Simulation summary

Crystal & Case & Functional & Remark & Result \\
\hline
InGaZnO$_{4}$ quenched into the amorphous state at 270 K ps⁻¹ & In atom (bonded to 5 O; 2.84 Å from the defect) at interstitial H (charge +1; as a hydroxyl; nearest metals Ga at 2.4 Å, Ga at 2.6 Å, In at 2.7 Å, In at 2.8 Å and Ga at 2.9 Å) & HSE06 on r2SCAN geometries & such values missed their lab check, which had only other elements; a learned potential made the glass & ¹¹⁵In NMR quadrupolar coupling parameter C_Q 278 MHz \\
a-In–Ga–Zn–O with cation ratio In:Ga:Zn = 10:1:1 & In atom (bonded to 6 O; 2.55 Å from the defect) at interstitial H (charge +1; as a hydroxyl; nearest metals In at 2.5 Å, In at 2.6 Å, Zn at 2.8 Å, In at 3.1 Å and Ga at 3.3 Å) & LAK on r2SCAN geometries & such values missed their lab check, which had only other elements; a learned potential made the glass & ¹¹⁵In NMR quadrupolar coupling parameter C_Q 127 MHz \\
a-In–Ga–Zn–O with cation ratio In:Ga:Zn = 3:2:1 & In atom (bonded to 5 O at 2.09 to 2.26 Å), defect-free, quenched sample 2 & r2SCAN with semicore states & such values missed their lab check, which had only other elements; a learned potential made the glass & ¹¹⁵In NMR quadrupolar coupling parameter C_Q -205 MHz \\
amorphous In-Ga-Zn oxide (In:Ga:Zn = 4:2:3) & In atom (with a share of the trapped electrons; neighbours O at 2.11, 2.19, 2.21 and 2.26 Å; nearest metal In at 2.83 Å; 3.32 Å from the defect) at interstitial H (charge -1; as a hydroxyl; nearest metals Ga at 2.4 Å, Zn at 2.6 Å, Zn at 2.8 Å, In at 2.9 Å and Ga at 3.0 Å) & HSE06 on r2SCAN geometries & such values missed their lab check, which had only other elements; a learned potential made the glass; metals trap two of the electrons, and in HSE06 such forms are almost never as stable as charge +1 & ¹¹⁵In NMR quadrupolar coupling parameter C_Q -337 MHz; η$_{Q}$ 0.59 \\
a-In–Ga–Zn–O with cation ratio In:Ga:Zn = 5:1:6 & In atom (bonded to 5 O; to 6 O without the defect; 2.86 Å from the defect) at interstitial H (charge -1; as a hydroxyl; nearest metals In at 2.5 Å, In at 2.6 Å, Zn at 2.6 Å, Zn at 2.7 Å and In at 2.9 Å) & LAK on r2SCAN geometries & such values missed their lab check, which had only other elements; a learned potential made the glass; it may ionize in a larger cell; metals trap two of the electrons, and in HSE06 such forms are almost never as stable as charge +1; includes a lasting rearrangement of the glass & ¹¹⁵In NMR quadrupolar coupling parameter C_Q 233 MHz \\
In-Zn-O in the amorphous phase (In:Zn at. ratio 2:1) & In atom (neighbours O at 2.08, 2.15, 2.18, 2.22, 2.29 and 2.34 Å; nearest metal In at 3.23 Å; 3.3 Å from the defect) at an O vacancy (charge +2; the missing O was bonded to 3 In and 1 Zn; nearest metals Zn at 1.9 Å, In at 2.1 Å, In at 2.4 Å, In at 2.9 Å and In at 3.3 Å) & HSE06 on r2SCAN geometries & such values missed their lab check, which had only other elements; a learned potential made the glass; includes a lasting rearrangement of the glass & ¹¹⁵In NMR quadrupolar coupling parameter C_Q -223 MHz; η$_{Q}$ 0.68 \\
amorphous In-Ga oxide (In:Ga = 1:5) & In atom (bonded to 6 O; 3.88 Å from the defect) at an O vacancy holding one H (charge -1; as H on metal; the missing O was bonded to 3 Ga; nearest metals Ga at 1.8 Å, Ga at 1.9 Å, Ga at 2.2 Å, Ga at 3.3 Å and Ga at 3.9 Å) & HSE06 on r2SCAN geometries & such values missed their lab check, which had only other elements; a learned potential made the glass; metals trap two of the electrons, and in HSE06 such forms are almost never as stable as charge +1 & ¹¹⁵In NMR quadrupolar coupling parameter C_Q 144 MHz \\
amorphous In-Ga-Zn oxide (In:Ga:Zn = 2:1:1) & In atom (bonded to 6 O at 2.16 to 2.29 Å), defect-free, quenched sample 2 & LAK on r2SCAN geometries & such values missed their lab check, which had only other elements; a learned potential made the glass & ¹¹⁵In NMR quadrupolar coupling parameter C_Q 132 MHz \\